r2SCAN run on Mn7YO12 (space group Im-3, No. 204) finished: site moments (O) = 0.04 μB
HSE06 run on CuGa3As2Se2 (space group P-4m2), (001) surface, ending in half a plane of Cu over Se, from the bulk band edges finished: electron affinity = 4.27 eV
r2SCAN run on Cs2WO4 (space group Pnma), (101) surface, ending in O over O, from the bulk band edges finished: electron affinity = 1.49 eV
HSE06 run on cassiterite (SnO2), nitrogen substituting for oxygen (NO) (remark: further charges may be stable) finished: zero phonon line (hole capture at charge -1) = 2.50 eV, relaxation energy (hole capture at charge -1) = 1.06 eV, mean phonon energy (hole capture at charge -1) = 56 meV, lower bound on the Huang Rhys factor (hole capture at charge -1) = 18.9, classical barrier to nonradiative capture (hole capture at charge -1) = 0.49 eV, emission peak if radiative (hole capture at charge -1) = 1.44 eV
r2SCAN run on Mg0.238Y0.762NiSb (space group F-43m, No. 216), random substitutional alloy finished: volume = 20.6 Å³/atom
r2SCAN run on NiSc6Te2(11-20) surface (space group P-62m, No. 189), Sc termination above 2 Sc and NiTe2 finished: work function = 3.36 eV
r2SCAN+U run on K4Fe2O5 (space group P21/c), (100) surface, ending in K over O finished: filled surface states above valence top = 0.12 eV, empty surface states below conduction bottom = 0.47 eV, tensile surface stress averaged over directions = 0.6 N/m
HSE06 run on low quartz (SiO2), pair made of sulfur substituting for oxygen and interstitial oxygen (S_O–O_i) finished: net spin moment (charge +1) = 1 μB, net spin moment (charge 0) = 0 μB, net spin moment (charge -2) = 0 μB
r2SCAN+rVV10 run on MnP2S8 (space group P-1, No. 2) finished: exfoliation energy = 14.2 meV/Å², exfoliation energy = 64 meV/atom, layer ionisation energy = 6.00 eV, layer electron affinity = 5.33 eV
r2SCAN run on Cr2VC2(001) surface (space group Cmcm, No. 63), VC termination above Cr finished: work function = 3.50 eV
HSE06 run on CuY3GeSe7 (space group P63, No. 173), germanium monovacancy (VGe) finished: transition level above valence band (+2/+1) = 0.80 eV, transition level below conduction band (+2/+1) = 1.26 eV, transition level above valence band (+1/0) = 0.87 eV, transition level below conduction band (+1/0) = 1.19 eV, transition level above valence band (0/-2) = 1.01 eV, transition level below conduction band (0/-2) = 1.05 eV
r2SCAN with HSE06 band edges run on Ba3BO3P (space group P63/mmc, No. 194), phosphorus monovacancy (VP) (remark: further charges may be stable) finished: emission width at 300 K (electron capture at charge +2) = 0.39 eV